DFT results

PET-OMAD-S+D3(BJ) (machine-learned potential) predicts that C4Cl3CoO4Si (space group R3) has a volume of 18.5 Å³/atom.